Computed values

## C [Fd-3m], Nb on C's site, charge -1, 2 unpaired electrons
r2SCAN + T-matrix results
remark: not checked against measurements; leaves out scattering by the defect's spin or reorientation
lowest phonon scattering resonance frequency (sharp or broad) from phase-shift analysis: 5.2 THz

## zincblende boron nitride, Ni-for-B substitution (Ni_B), neutral, 3 unpaired electrons
PBEsol (partly with r2SCAN force constants) + T-matrix results
remark: not checked against measurements; leaves out scattering by the defect's spin or reorientation; from a small supercell, whose images affect the defect strongly
lowest phonon scattering resonance frequency (sharp or broad) from phase-shift analysis: 7.1 THz

## 4H-silicon carbide, Sb-for-C substitution (Sb_C), 4H polytype, hexagonal (h) C site, charge +1
r2SCAN + T-matrix results
remark: not checked against measurements; the defect's scattering is probably a little low; a charged defect's resonance can depend on the cell's size
lowest phonon scattering resonance frequency (sharp or broad) from phase-shift analysis: 4.2 THz

## α-aluminum oxide [#167], Y-for-Al substitution (Y_Al), neutral
HSE06 (partly with r2SCAN force constants) + T-matrix results
remark: not checked against measurements
lowest phonon scattering resonance frequency (sharp or broad) from phase-shift analysis: 3.8 THz